Calculated properties

VZr6Te2 [P-62m], Br substitutional on Te (Br_Te), 16.7% Br by DFT (LDA) -> density of states within about 0.4 eV of the Fermi level 0.876 states/eV per atom
ZnZr6Sb2 [P-62m] by rSCAN -> density of states within about 0.4 eV of the Fermi level 0.667 states/eV per atom
Nb4W2Mo3 [P-3m1], Hf substituting for Nb (14-fold site), 1 in 16 by BLYP (remark: doubtful: the average over energy may be far from the value at the Fermi level itself, and can even change the other way) -> density of states within about 0.4 eV of the Fermi level 0.605 states/eV per atom
La8Rh5Ag [I-4], Zr substituting for La (next to 1 Ag and 2 Rh), 1 in 16 by HSE12s -> density of states within about 0.4 eV of the Fermi level 0.593 states/eV per atom
GaCoMo4S8 [F-43m] by TASK -> density of states within about 0.4 eV of the Fermi level 0.304 states/eV per atom, spin polarisation near the Fermi level -83.20 %, largest spin moment on one atom 1.104 μB
Co2Np [Fd-3m], La substitutional on Np (La_Np), 25% La by DFT-PBEsol (remark: doubtful) -> density of states within about 0.4 eV of the Fermi level 1.840 states/eV per atom, spin polarisation near the Fermi level 49.68 %, net spin moment of the cell 5.608 μB, largest spin moment on one atom 2.512 μB
Cr4VTe8 [P-3m1], Br substituting for Te (4-fold site), 1 in 16 by hybrid DFT (HSE06) -> density of states within about 0.4 eV of the Fermi level 0.228 states/eV per atom, spin polarisation near the Fermi level 52.23 %, net spin moment of the cell 27.84 μB, largest spin moment on one atom 3.522 μB
Al4Ni2CoTi [P4/mmm], Mg substitutional on Ti (Mg_Ti), 1 in 4 by MS0 -> density of states within about 0.4 eV of the Fermi level 0.489 states/eV per atom
AgPd3Ti2 [P4mm] by TM -> density of states within about 0.4 eV of the Fermi level 0.544 states/eV per atom
AgPd14Mn [P4/mmm], neutral B interstitial (B_i), 32-atom cell by DFT (r2SCAN) -> density of states within about 0.4 eV of the Fermi level 1.008 states/eV per atom, spin polarisation near the Fermi level -13.14 %, largest spin moment on one atom 4.285 μB
Sn3AuSb [P2_1/c] by HISS -> density of states within about 0.4 eV of the Fermi level 0.347 states/eV per atom
NbTi3N [R-3m], W substitutional on Nb (W_Nb), 1 in 7 by HSE03 -> density of states within about 0.4 eV of the Fermi level 0.474 states/eV per atom
Sn3Rh4Ca2Sb [C222], Bi substitutional on Sn (Bi_Sn) (4-fold site), 1 in 9 by DFT-PBEsol -> density of states within about 0.4 eV of the Fermi level 0.527 states/eV per atom
Mo2Ta2CN [P-3m1], B substitutional on C (B_C), 1 in 4 by revTPSS -> density of states within about 0.4 eV of the Fermi level 0.549 states/eV per atom
MnTiS4 [P2/m] by rVV10 (remark: doubtful: it relaxed to a cell whose proportions differ from the given one's by over 8%) -> density of states within about 0.4 eV of the Fermi level 0.300 states/eV per atom, spin polarisation near the Fermi level -20.79 %, largest spin moment on one atom 2.720 μB
GaNiTa [P31m], Ge substitutional on Ga (Ge_Ga), 1 in 9 by DFT (r2SCAN) -> density of states within about 0.4 eV of the Fermi level 0.558 states/eV per atom